First-principles data

The etch step (*Si)3Si• + XeF2(g) → (*Si)3SiF + XeF(g) (the dangling bond taking F from XeF2) on Si(111), with one F on each top Si atom (1.15 nm² cell) was studied in HSE06-D3(BJ)//r2SCAN+rVV10 with a CCSD(T) cluster correction (remark: not checked against measurements), where its adsorption energy of the unreacted molecule (negative = exothermic) equals -0.16 eV, its reaction energy ΔE = E(separated products) − E(separated reactants) equals -3.09 eV, its reaction energy to the adsorbed products, referenced to the separated reactants, excluding desorption equals -3.20 eV and its desorption energy (E_des) of the gas-phase product equals 0.11 eV.
Within ωB97M-V/SMD//B3LYP-D4, the reaction of H3PO4 with the arsenic-doped oxide model cluster SiF3-OAs(OH)2 in water that breaks the Si–O bond (microsolvated by 3 extra waters, 1 mol/L etchant, associative route) (remark: this method missed its lab check) is found to have an E_elec(RC) rel. to isolated reactants of -51.2 kJ/mol, an electronic energy change from the separated reactants to the first transition state (forming the Si-O bond) of -42.7 kJ/mol, an electronic energy change from the separated reactants to the first intermediate (adduct) of -61.6 kJ/mol, a ΔE‡_elec (separated reactants → TS2, Si–O bond formation) of -40.6 kJ/mol, an electronic energy of the second intermediate (adduct) relative to the isolated reactants of -61.7 kJ/mol and an electronic energy of INT3 (adduct) relative to the separated reactants of -65.9 kJ/mol.
Within DD-PBE0, oxygen vacancy in amorphous indium–zinc oxide (In:Zn atomic ratio 1:1) (model 2 (162 atoms/cell)) (remark: a learned potential made the glass; not checked against measurements) is found to have a depth of the thermodynamic transition level ε(+2/0) below the CBM, using the most stable site for each charge of 0.06 eV.
A Ga atom (bonded to 4 O; 3.99 Å from the defect) at an O vacancy holding two H (charge 0; as two H on metals; the missing O was bonded to 2 Ga and 1 Zn; nearest metals Ga at 1.7 Å, Zn at 1.9 Å, Ga at 2.9 Å, Zn at 3.4 Å and Zn at 3.6 Å) in amorphous Ga-Zn mixed oxide with a molar Ga-to-Zn ratio of 1:5 was studied in r²SCAN (remark: not checked against measurements; a learned potential made the glass; includes a lasting rearrangement of the glass; with the core hole its sign may differ), where its initial-state contribution to the Ga 1s binding energy shift from the average over Ga atoms in the defect-free film equals -0.05 eV and its initial-state Ga 1s core-level shift (CLS) from the same atom's binding energy in the pristine structure equals -0.28 eV.
the gas-phase dissociative electron attachment e⁻ + As(NMe2)3 → As(NMe2)2 + NMe2⁻ was studied in ωB97M-V//ωB97X-D3(BJ) (remark: not checked against measurements), where its reaction threshold energy from thermochemistry at 0 K equals 1.97 eV.
A Cl atom (in Cl2Sn; bonded to Sn) of reacted SnCl4 (split into Cl2Sn (on Ru) and 2 × Cl (on Al and Ru)) on clean RuAl(110) surface (surface coverage 1.00 nm⁻²) was studied in r2SCAN on r2SCAN+rVV10 geometries (remark: other products may be lower), where its Bader atomic charge q(Cl) in the electronic ground state equals -0.56 e.
The etch step (*Ge)GeF3 + HF(g) + H2O(g) → *GeH + GeF4(g) + H2O(g) (HF breaking the last Ge-Ge back bond, with H2O as the proton's relay; once the site has reacted with 2 HF) on Ge(100)-(2×1), with one H on each dimer atom (1.28 nm² cell) was studied in transition-state theory on HSE06-D3(BJ)//r2SCAN+rVV10 with a ωB97M-V cluster correction (remark: r2SCAN+rVV10 missed its lab check on barriers), where its base-10 logarithm of the first-order rate constant in s⁻¹ for reaction of the adsorbed reactant at 25 °C equals -30.5, its base-10 logarithm of the first-order rate constant in s⁻¹ for reaction of the adsorbed reactant at 250 °C equals -12.9 and its base-10 logarithm of the first-order rate constant in s⁻¹ for reaction of the adsorbed reactant at 600 °C equals -3.5.
Within r2SCAN+rVV10, a C atom (bonded to H, O and 2 C) of intact adsorbed iPrOH on amorphous Al2O3 bearing 7.2 OH groups per square nanometer (surface coverage 0.90 nm⁻²) (remark: one small patch, and a learned potential made the glass; the surface is metastable, as it has a lower form) is found to have an interatomic distance between bonded C and H atoms of 1.09 Å, an interatomic distance between bonded C and O atoms of 1.47 Å, a C–C bond length of 1.51 Å and a z coordinate relative to the highest non-hydrogen atom of the slab without adsorbate of 0.5 Å.